DFT results

Within r2SCAN+rVV10, ZnIn2GeO6 (space group P-6m2) (remark: doubtful: it includes the strain energy of another functional's geometry) is found to have a formation energy of -1.72 eV per atom.
Within LAK, Ta₃HfSi₄ (space group Pm) is found to have a density of states within about 0.2 eV of the Fermi level of 0.422 states/eV per atom.
Within PBE, PbSnBa₆O₂ (space group Fm-3m) is found to have a shear modulus (Hill average) of 25.55 GPa, a Young's modulus (Hill average) of 61.84 GPa, an elastic constant C11 of 67.42 GPa, an elastic constant C12 of 19.66 GPa, an elastic constant C44 of 26.72 GPa and a Poisson's ratio (Hill average) of 0.210.
Within LDA, CdZnV2O7 (space group C2) (+0.75% biaxial strain in the (001) plane) is found to have a lattice constant a of 6.622 Å, a lattice constant b of 8.684 Å, a lattice constant c of 4.891 Å, a density of 4.738 g/cm³, a mean distance to the nearest neighbour of 1.774 Å and a shortest distance from Zn to its first shell of neighbours of 2.045 Å.